Crystal  Space group  Case  Theory  Ionization potential [eV]
dirubidium tetrachlorochromate  I4/mmm  (100)-oriented surface, 9.9 Å film  HSE12s  4.11
Ag2PdF4  P21/c  (010) surface, 4.4 Å film  LDA  7.03
K$_2$AuAgO$_4$  Amm2  (010)-oriented surface, 6.4 Å film  r²SCAN  4.11
InGaAl3Sb5  R3m, No. 160  (11-20) slab, 8.8 Å slab  HISS  5.35
Ta$_2$NbO$_6$  P4$_2$/mnm  (101)-oriented surface, 8.6 Å film  SCAN+rVV10  5.04
MgZn$_3$Se$_3$Te  R3m  (11$\bar{2}$0)-oriented surface, 6.2 Å film  HSE06  6.15
MgCdO$_2$  Pmmn  (010)-oriented surface, 9.0 Å film  HSE06  5.73
LiGeBiTe$_3$  P3m1  (11$\bar{2}$0)-oriented surface, 8.5 Å film  HSE06  4.91
NaAlP$_2$Se$_6$  C2  isolated sheet, 3 layers  LDA  6.23
potassium carbodiimide  C2/m  (100)-oriented surface, 5.4 Å film  PBEsol  2.67
CoI$_2$O$_6$  P2$_1$  (001)-oriented surface, 9.3 Å film  r²SCAN+rVV10  5.36
NaLi2LaP2  P-3m1  (11-20) surface, 6.4 Å film  HSE06  4.09
Mg$_2$SnSiP$_4$  I$\bar{4}$  (100)-oriented surface, 8.7 Å film  HSE06  5.30
Y2OS2  P21/c  (001) surface, 13.4 Å film  r²SCAN  6.27
Tl$_4$InBr$_5$  I4/m  (110)-oriented surface, 7.3 Å film  HISS+SOC  5.70
K2NiF4-type Ca2SiO4  I4/mmm  (100) surface, 7.1 Å film  SG4  3.95